DFT results

orthorhombic iron disilicide was studied in r²SCAN, where its ΔEf equals -0.28 eV/atom. In experiments on it, the formation enthalpy is -18.6 kcal/mol (298 K).
Within r²SCAN, Mn4CoNi3Ge4 (Pm) is found to have a ΔEf of -0.28 eV/atom.
NiB4 (R-3m) was studied in r²SCAN, where its ΔEf equals -0.03 eV/atom.
Within r²SCAN, Rb2HfS3 (Pnma) is found to have a ΔEf of -1.74 eV/atom.
Within r²SCAN, D03 triiron silicide is found to have a ΔEf of -0.20 eV/atom. Experiment gives it a formation enthalpy of -94.1 kJ/mol (298 K).
NaLa2(CO3)3F (P-6m2) was studied in r²SCAN, where its ΔEf equals -2.55 eV/atom.
MgIn2GeN4 (I-42m) was studied in r²SCAN, where its ΔEf equals -0.38 eV/atom.
Ga3O3(PO4) (R3m) was studied in r²SCAN, where its ΔEf equals -2.21 eV/atom.